Calculated properties

Within DFT (r2SCAN), monoclinic wolframite scandium niobate is found to have a mean distance between the scandium site and the 6 closest atoms of 2.120 Å.